compound, system, theory, remark, +3/+1 trap level above the GaN valence band edge [eV]
an N vacancy near the interface of Si3N4 on the polar faces of GaN, "5.1 Å into the amorphous Si3N4 from interface 1, the Ga face, (0001), of GaN against Si3N4", HISS, one site in one model; includes a wider rearrangement of the stack; its rebonding leaves an atom further out short of a bond; the same calculation in HSE06 missed its lab check, 1.20